Computed values

With DFT (r2SCAN), we obtain for a copper dopant on a tantalum site (CuTa) in B-tantalum pentoxide (1 in 12) an a-axis lattice constant of 12.77 Å, a lattice constant b of 4.845 Å, a unit-cell parameter c of 5.485 Å, an average bond length at the dopant site (6 nearest neighbors) of 1.925 Å and a per-atom volume change ΔV/V0 of -1.788 %.
With SevenNet-l3i5 (machine-learned potential), we obtain for NiCo2Pt12 (I4/m, #87) a C44 of 110.8 GPa, a frequency of the highest optical mode at Γ in the computed cell of 215.5 cm^-1, a mixing energy relative to Pt4Ni and Pt4Co in the I4/m structure of -1.325 meV per atom, a Poisson's ratio (Hill) of 0.366, a polycrystalline longitudinal sound velocity of 4.373 km/s and a transverse wave speed cT in a polycrystalline solid of 2.010 km/s.
With DFT (PBEsol), we obtain for a gadolinium dopant on a lanthanum site (GdLa) in PdLa2O2 (I4/mmm, #139) (1 in 10) a calculated maximum gap around the Fermi energy of 0.256 eV and a calculated energy separation between the highest filled and lowest empty states of 0.256 eV.
Calculations on a cadmium dopant on an aluminum site (CdAl) in AlTaTi2C2 (P-3m1, #164) (25% Cd) with BEEF-vdW yield a DOS near EF (about ±0.4 eV) of 0.382 states/eV per atom.